First-principles data

formula	functional	distance between the Mo and C atoms of the reacting bond in the first reactant [Å]	Mayer bond order (MBO) of the reactive Mo–C bond in the first reactant	Hirshfeld partial charge on the Mo atom of the first reactant [e]	bond distance d(Al–Cl) (reactant 2, reacting bond) [Å]	Mayer bond index for the Al-Cl bond that reacts in the second reactant	Hirshfeld charge on Al in the second reactant [e]
gas-phase ligand exchange MoHCp(CO)3 + AlCl3 → MoHCl(CO)3 + AlCpCl2	ωB97X-D3(BJ)	2.31	1.96	0.30	2.07	1.27	0.54